Computed values

Within r²SCAN, Ta2NbZn [P4/mmm] is found to have a mean Bader charge (Ta) of 0.29 e, a mean Bader charge (Nb) of 0.10 e and a mean Bader charge (Zn) of -0.68 e.
BaPd2Si [P63/mmc] was studied in r²SCAN, where its states at the Fermi level per eV per atom of its element (Ba 5d) equals 0.54, its states at the Fermi level per eV per atom of its element (Pd 4d) equals 0.30 and its states at the Fermi level per eV per atom of its element (Si 3p) equals 0.74.
NaLa2GaS5 [Cmc21] was studied in r²SCAN, where its field gradient Vzz (Na) equals 0.03 ×10²¹ V/m², its field gradient's asymmetry (Na) equals 0.65, its quadrupole coupling size (Na) equals 0.076 MHz, its highest NQR line (Na) equals 0.041 MHz, its field gradient Vzz (Ga) equals -0.69 ×10²¹ V/m² and its field gradient's asymmetry (Ga) equals 0.32.
MoMnNi6 [P4/mmm] was studied in r²SCAN, where its states at the Fermi level equals 0.36 per eV per atom.